DFT results

Task: estimate the r2SCAN on HSE06 geometries result for the (Hf_{Al}–Zr_{Al}) defect complex in α-alumina (R-3c, no. 167) (charge +1, spin 1/2, about C3 symmetry, nucleus: Zr with 6 O at 2.02 to 2.18 Å, part of the defect and with the most spin).
Answer: atomic spin population (Voronoi partitioning) 0.425 electrons

Task: estimate the DD-PBE0 on HSE06 geometries result for the (Au_{Si}–Cr_{i}) defect complex in diamond cubic silicon (defect charge -1, total spin 2, approximate point group Cs) (remark: sensitive to the k-mesh).
Answer: summed spin population Σρ(Au) -0.08 electrons, summed spin population Σρ(Cr) 3.36 electrons and summed spin population Σρ(Si) 0.72 electrons

Task: estimate the HSE06 result for an As atom (bonded to 1 Al at 2.43 Å and 3 Ga at 2.45 to 2.48 Å; 4.1 Å from the defect's centre; 4.9 Å into the Al0.25Ga0.75As from the interface) at Ga on As's site (charge -1; spin moment 1 μB; 4.9 Å into the Al0.25Ga0.75As from the interface) in a stack of pseudomorphic Al0.25Ga0.75As/GaAs(001) (remark: one small model of the interface; the alloy is an ordered stand-in; not converged with the cell's size).
Answer: As IAO charge (ground state) -0.14 e

Task: estimate the ωB97M-V/SMD//B3LYP-D4 result for the transition state in the aqueous cleavage of the Ge-H bond of GeH2(SiH3)-H (a cluster model of SiGe) by water (helped by NH3) (3 further explicit waters, etchant at 1 mol/L, direct path with no adduct; at this point: Ge-O forms, Ge-H breaks and 2 H transfers).
Answer: Wiberg bond index of the Ge–H bond to the leaving group 0.21, IAO atomic charge at the Ge centre 0.56 e, q_IAO(leaving H) -0.34 e and Wiberg bond index of the forming Ge–O bond 0.58

Q: What does LAK on r2SCAN geometries give for an In atom (bonded to 5 O; to 6 O without the defect; 2.50 Å from the defect) at an O vacancy (charge +2; the missing O was bonded to 2 In, 1 Ga and 1 Zn; nearest metals Zn at 2.2 Å, Ga at 2.3 Å, In at 2.5 Å, In at 2.5 Å and Ga at 3.2 Å) in amorphous In-Ga-Zn oxide (In:Ga:Zn = 4:1:1) (remark: such values missed their lab check, which had only other elements; a learned potential made the glass; includes a lasting rearrangement of the glass)?
A: The ¹¹⁵In NMR quadrupolar coupling parameter C_Q is 173 MHz.

Q: What does B3LYP-D4/C-PCM give for the first transition state in the aqueous cleavage of the Si-Si bond of Si(SiH3)(OH)2-SiH3 (a cluster model of silicon) by HF2⁻ (2 further explicit waters, etchant at 1 mol/L, associative path; at this point: Si-F forms and 2 H transfers)?
A: The internuclear distance of the scissile Si–Si bond to the leaving group is 2.340 Å, the modulus of the imaginary frequency ωi is 52 cm-1, the d(Si–F) of the forming bond is 2.446 Å and the angle θ between the incipient bond and the bond to the leaving group (LG) is 72 °.

Task: estimate the PBE0-D3(BJ) on r2SCAN+rVV10 geometries result for the reaction Si-O + CH3OH → Si-OCH3 + H-O of one molecule with one Si-O bond in a-SiOC (9 at.% C, H-free, Si42C10O64 supercell) (single typical site: bond length 1.63 Å, Si under attack with 4 O neighbors, departing O with 2 Si neighbors and a bond angle of 134°) (remark: not checked against measurements; the glass is a bond-switching model).
Answer: energy of the pre-reaction complex relative to the gas-phase molecule and the bare glass -0.59 eV

Task: estimate the BEEF-vdW on rev-vdW-DF2 geometries result for an ordered monolayer of the carboxylic acid C13H26O2 (R-COOH → RCOO* + ½ H2, R = dodecyl) on bare WC(0001), ending in W (grafting density 5.47 molecules/nm², 2 per simulation cell) (remark: not checked against measurements; a carboxylate has bent over, and binds through its carbon too).
Answer: reaction energy per molecule relative to the uncoated surface and gas-phase molecules (negative = favorable) -2.09 eV

Q: What does r2SCAN ΔSCF on r2SCAN+rVV10 geometries give for a Ga atom (bonded to 3 C, and to As of the surface) of intact adsorbed GaEt3 on clean (110)-oriented GaAs surface (at a coverage of 0.74/nm²) (remark: its lab check passed, but had no case like this; at best metastable, as a reacted form is lower)?
A: The Ga 2p3/2 CLS relative to the substrate component is -0.97 eV, the initial-state contribution to the substrate-referenced gallium 2p3/2 binding-energy shift is -1.60 eV and the final-state (screening) contribution to the Ga 2p3/2 binding energy shift from the substrate line is 0.63 eV.

Q: What does HSE06 give for a Si vacancy near the interface of SiO2 on Si(111) (0.7 Å into the Si from interface 2, at a site bonded to 1 O + 3 Si) (remark: one site in one model; one charge is only metastable; not converged with the cell's size; this method missed its lab check)?
A: The energy of the +1/0 charge transition level above the valence-band maximum of silicon is -0.06 eV, the (+1/0) charge transition level below the CBM of Si is 1.19 eV, the Fermi level above the amorphous SiO2 VBM at which charge states +1 and 0 have equal formation energy is 3.59 eV and the trap level (+1/0) below EC of a-SiO2 is 3.89 eV.

Q: What does r²SCAN give for an In atom (bonded to 6 O; 3.38 Å from the defect) at interstitial H (charge -1; as a hydroxyl; nearest metals In at 2.7 Å, In at 2.8 Å, Zn at 2.9 Å, In at 3.2 Å and In at 3.3 Å) in amorphous In-Ga-Zn oxide (In:Ga:Zn = 10:1:1) (remark: such values missed their lab check, which had only other elements; a learned potential made the glass; it may ionize in a larger cell; metals trap two of the electrons, and in HSE06 such forms are almost never as stable as charge +1)?
A: The ¹¹⁵In NMR quadrupolar coupling parameter C_Q is 190 MHz and the asymmetry parameter η of the electric field gradient tensor is 0.15.

Q: What does r2SCAN molecular dynamics give for one impact of a neutral 50 eV Ar atom on adsorbate-free Cu(111) (impact at 55° to the surface normal on a slab at 0 K, incoming line at perpendicular distances of 1.26 and 0.38 Å from two uppermost Cu atoms, depth positive below the highest host atom and negative above) (remark: one trajectory, not a mean)?
A: The kinetic energy of the impinging particle at a simulation time of 0.8 fs is 50.03 eV, the kinetic energy of the impinging particle at a simulation time of 5 fs is 49.99 eV, the kinetic energy of the impinging particle at a simulation time of 9.2 fs is 49.93 eV, the kinetic energy of the impinging particle at a simulation time of 13.4 fs is 49.77 eV, the kinetic energy of the impinging particle at a simulation time of 17.6 fs is 49.41 eV and the kinetic energy of the impinging particle at a simulation time of 21.8 fs is 48.50 eV.